First-principles data

r2SCAN+rVV10 run on Rh(111)/Pca2_1-Hf0.5Zr0.5O2(111)/Rh(111) junction in short circuit, 6 cation planes thick, ordered alloy, fcc Rh strained to fit the film, abrupt single-domain model, polarization counted from cubic fluorite, polarized from bottom to top, with one O vacancy in the outermost layer at the top interface, one per 45 Å², neutral cell, planes counted from the interface that the polarization points away from (remark: not checked against measurements) finished: band shift ΔE in cation layer 1 (defective minus pristine, Fermi levels aligned) = -0.04 eV, band shift ΔE in cation layer 2 (defective minus pristine, Fermi levels aligned) = -0.07 eV, band shift ΔE in cation layer 3 (defective minus pristine, Fermi levels aligned) = -0.10 eV, band shift ΔE in cation layer 4 (defective minus pristine, Fermi levels aligned) = -0.12 eV, band shift ΔE in cation layer 5 (defective minus pristine, Fermi levels aligned) = -0.12 eV, band shift ΔE in cation layer 6 (defective minus pristine, Fermi levels aligned) = -0.03 eV
optB88-vdW//rev-vdW-DF2 run on PF3 adsorbed on Al-terminated RuAl(100) (remark: the same calculation in rev-vdW-DF2 missed its lab check; an adsorbate has partly split; some starts fell apart, so it may be short-lived) finished: energy of adsorption (negative = exothermic) = -1.93 eV, formation energy w.r.t. HF(g) + PH3(g) + H2(g) = -3.47 eV
rev-vdW-DF2 run on SiMe3(OEt) adsorbed on bare Co(0001), coverage 0.68 per nm², intact (remark: the same calculation in r2SCAN+rVV10 missed its lab check) finished: adsorption energy, defined as E(adsorbate/surface) − E(surface) − E(free adsorbate) = -0.71 eV
ωB97X-D3(BJ) run on gas-phase abstraction Pt(CH3)2(cod) + OH → Pt(cyclo[CH2CH2CHCHCH2CHCHCH])(CH3)2 + H2O, cod: 1,5-cyclooctadiene finished: Hirshfeld charge of Pt in the first product = 0.35 e, new O–H bond length in the second product = 0.96 angstrom, Mayer bond index for the O-H bond formed in the second product = 1.00, q_Hirshfeld(O) in product 2 = -0.33 e
ωB97M-V//ωB97X-D3(BJ) run on gas-phase dissociation Rh(hfac)(CO)⁺ → Rh(hfac) + CO⁺, hfac: hexafluoroacetylacetonato (remark: not checked against measurements; a ground state's spin is unsure) finished: 0 K dissociation energy = 7.72 eV
CCSD(T)//ωB97X-D3(BJ) run on electron-induced dipolar dissociation of gaseous SiOClBr into Br⁻ and SiOCl⁺ (remark: not checked against measurements) finished: Eth (thermochemical, 0 K) = 9.57 eV
PBEsol run on Sc-doped antipolar orthorhombic Pbca ZrO2 with 18.8% Sc on the cation sites and 4.69% charge-compensating O vacancies on the O sites, stress-free, one quasi-random Zr26Sc6O61 cell (remark: not checked against measurements) finished: smallest of the three pseudocubic lattice parameters = 5.051 angstrom, bpc (apc ≤ bpc ≤ cpc) = 5.084 angstrom, largest pseudocubic lattice parameter = 5.162 angstrom
PBEsol (partly with r2SCAN force constants) + T-matrix and Boltzmann transport run on cubic indium monophosphide (space group F-43m, cubic), Cd atom occupying an In lattice site (CdIn), charge -1, no free-carrier scattering, 1e20 defects/cm³ (remark: the same calculation in r2SCAN missed its lab check on dopants that give free carriers; the defect's scattering is probably a little low) finished: LTC at 300 K with the defect modelled solely by changes in interatomic force constants = 37.2 W/mK
r2SCAN+rVV10 run on single Ga atom on freestanding 1T-PtSe2 monolayer with one Se vacancy in the top Se layer, at the transition state for passing through finished: height above the mid-plane of the sheet = -1.99 angstrom, Ga Bader charge = 0.83 e, μ_Ga (Hirshfeld) = 0.24 μ_B, M_tot = 1 μ_B, shortest gallium–selenium distance = 2.40 angstrom, shortest gallium–platinum distance = 2.45 angstrom
PBEsol run on wurtzite Al0.67Sc0.33N with Ca on 4.17% of the cation sites and O on 4.17% of the anion sites, stress-free, one quasi-random Al30Sc16Ca2N46O2 cell (remark: the same calculation in r2SCAN+rVV10 missed its lab check) finished: ε∞ (E ⊥ c) = 5.41, ε∞,∥ = 5.71
transition-state theory on rev-vdW-DF2//r2SCAN+rVV10 run on a-Si3N4 with 4.3 NH2/nm² and 4.3 NH/nm², ZrCl4 adsorbed, 1.16 nm² cell, gas at 10 Pa (remark: not checked against measurements; one patch of a glass that a learned potential made; the slab has a lower form) finished: common logarithm of the fraction of sites occupied by the intact molecule at equilibrium at 250 °C, disregarding reactions = 0.0
a collision-limit estimate on ωB97M-V//PBE0-D3(BJ) run on the gas-phase reaction BeI2 → BeI + I (remark: not checked against measurements) finished: log10 k∞ (s⁻¹), upper bound, 200 °C = -26.2, log10 k∞ (s⁻¹), upper bound, 300 °C = -18.8, log10 k∞ (s⁻¹), upper bound, 400 °C = -13.6
r2SCAN with a full core hole run on amorphous In2O3, O atom (neighbours In at 2.04 Å (which has 4 O), In at 2.08 Å (6 O), In at 2.15 Å (5 O); 2.31 Å from the defect) at an O vacancy (charge 0; the missing O was bonded to 4 In; nearest metals In at 1.8 Å, In at 2.0 Å, In at 2.6 Å, In at 3.0 Å and In at 3.7 Å), 1 eV broadening, energy scale calibrated to ZnO's measured peak (remark: not checked against measurements; a learned potential made the glass; it may ionize in a larger cell) finished: peak absorption cross section at the oxygen K edge (1st peak out of 4) = 0.84 Mb, cross section at the 2nd of 4 maxima in the O K-edge NEXAFS = 0.78 Mb, absolute height of the 3rd of 4 oxygen K-edge absorption peaks = 0.74 Mb, O K-edge absorption cross section at the 4th of 4 peaks = 0.62 Mb
r2SCAN+rVV10 run on isolated Mo adatom on Cu(100) with 25% Sb in the top layer (remark: a lower site may have been missed; the adatom is metastable, as it's lower once it enters or rearranges the surface; the added element's arrangement is assumed) finished: shortest adatom–Cu bond length at the global-minimum site = 2.53 angstrom, height above the topmost atom of the clean surface at the most stable adsorption site = 1.40 angstrom, net Bader charge at the lowest-energy adsorption site = 0.43 e, unsigned Hirshfeld spin moment of the adatom in its ground-state adsorption site = 3.98 μ_B
PBEsol run on CoSi2, open step along [11-2] on the (111) surface, fluorite structure, unreconstructed, terrace ending in a whole Si-Co-Si layer, one layer high, from the vicinal (375) surface with terraces 9.4 Å wide, lowest-energy edge termination in PBEsol at midway chemical potentials, whose least coordinated atom is Si with 5 neighbours, with 1 more Si atom per period than the crystal and its terraces would have, mean over the Si atoms with 6 neighbours within 2.76 Å finished: displacement Δz from the ideal bulk site along the outward normal of the vicinal surface = -0.11 angstrom, mean bond strain with respect to the bulk crystal = -1.9 %
r2SCAN run on defect complex V_O + 2 H near the heterointerface of an amorphous Al2O3 film on amorphous InGaZnO4, 2.0 Å into the amorphous Al2O3 from interface 1 (remark: one site in one model; a lower structure may be missing; the passivant doesn't stay bonded at the defect; includes a wider rearrangement of the stack; an unsure charge correction; its depth differs with its charge; not checked against measurements) finished: energy gained by binding 2 separate interstitial H atoms from 5.2 Å into a-Al2O3 (positive if bound), EF at the top of the a-InGaZnO4 valence band = -0.11 eV, Eb (positive = bound) vs. 2 isolated interstitial H atoms 5.2 Å into a-Al2O3, EF at midgap of a-InGaZnO4 = -0.11 eV, binding energy (positive if bound) relative to 2 separate atoms of interstitial H 5.2 Å into the amorphous Al2O3, Fermi level at the CBM of amorphous InGaZnO4 = -0.11 eV
LDA run on Nd-doped polar orthorhombic HfO2 (Pca2₁) with Nd on 6.25% of cation sites and charge-compensating vacancies on 1.56% of O sites, (111) film at -2% biaxial strain, one quasi-random Hf30Nd2O63 cell (remark: not checked against measurements) finished: direction-averaged clamped-strain static permittivity = 21.5, κ along the surface normal of the film (static, fixed strain) = 23.3, average ion-clamped dielectric constant ε∞ = 5.12, εaa(0) at fixed strain, a being the long axis = 18.9, clamped static relative permittivity along b = 22.6, clamped static relative permittivity along the polar axis c = 22.9
transition-state theory with Eckart tunneling on r2SCAN-D4//ωB97X-D3(BJ) run on homogeneous gas-phase protolytic reaction between GeH4 and HCOOH producing GeH3OCHO and H2 (remark: the same calculation in ωB97M-V missed its lab check on rates) finished: decadic logarithm of the reaction rate constant in cm³ per molecule per second at 100 °C in the high-pressure limit = -31.7, decadic logarithm of the reaction rate constant in cm³ per molecule per second at 200 °C in the high-pressure limit = -27.7, decadic logarithm of the reaction rate constant in cm³ per molecule per second at 300 °C in the high-pressure limit = -25.1, decadic logarithm of the reaction rate constant in cm³ per molecule per second at 400 °C in the high-pressure limit = -23.2
optB88-vdW//r2SCAN+rVV10 run on bare (0001) face of ruthenium, reaction RuO4 → RuO3* + O* at a full inhibitor layer of butylamine (bound by BuNH2 → C4H10N* + ½ H2; 2.5 per nm²), 1.57 nm² cell (remark: not checked against measurements; from a constrained structure, not a true saddle; its electronic state is in doubt) finished: transition-state level, with the zero of energy at the separated reactants = -4.12 eV, Ea from the adsorbed state = 0.47 eV, inhibitor-induced shift in transition-state energy (inhibited minus uninhibited surface, each at its best site) = 0.44 eV
a collision-limit estimate on r2SCAN-D4//PBE0-D3(BJ) run on gas-phase reaction Ir(C5Me5)(CO)2 → Ir(C5Me5)(CO) + CO (remark: not checked against measurements; a ground state's spin is unsure) finished: log10 k∞ (s⁻¹), upper bound, 200 °C = -12.7, log10 k∞ (s⁻¹), upper bound, 300 °C = -7.1, log10 k∞ (s⁻¹), upper bound, 400 °C = -3.2
optB88-vdW//r2SCAN+rVV10 run on bare (110) face of molybdenum, reaction MoO2(acac)2 → C10H13MoO6* + H* (by C-H scission; MoO2(acac)2 = bis(acetylacetonato)dioxomolybdenum) at a full inhibitor layer of butanethiol (bound by BuSH → C4H9S* + ½ H2; 5.9 per nm²), 1.54 nm² cell (remark: not checked against measurements; from a constrained structure, not a true saddle; the inhibitors move aside, over an unknown barrier) finished: transition-state level, with the zero of energy at the separated reactants = 4.32 eV, Ea from the adsorbed state = 5.27 eV, inhibitor-induced shift in transition-state energy (inhibited minus uninhibited surface, each at its best site) = 10.06 eV
HSE06 run on Al–Ge co-doped polar o-phase HfO2 (Pca2_1) with Al on 12.5% and Ge on 6.25% of cation sites, compensated by vacancies on 3.12% of O sites, stress-free, one quasi-random Hf26Al4Ge2O62 cell (remark: not checked against measurements; the polar phase is strongly distorted; uncertain, as one strain is very soft) finished: VRH bulk modulus = 173 GPa, Hill-averaged shear modulus = 71 GPa
r2SCAN+rVV10 run on HfCp2Me2 adsorbed on W(110), with half a layer of O in threefold hollows (2×1), coverage 0.88 per nm², intact (remark: not checked against measurements; at best metastable, as a reacted form is lower in r2SCAN+rVV10) finished: adsorption energy, defined as E(adsorbate/surface) − E(surface) − E(free adsorbate) = -1.35 eV
a collision-limit estimate on r2SCAN-D4//PBE0-D3(BJ) run on gas-phase reaction SiH2(NHtBu)2 → SiH2(NHtBu) + NHtBu (remark: not checked against measurements) finished: log10 k∞ (s⁻¹), upper bound, 200 °C = -21.5, log10 k∞ (s⁻¹), upper bound, 300 °C = -14.1, log10 k∞ (s⁻¹), upper bound, 400 °C = -8.8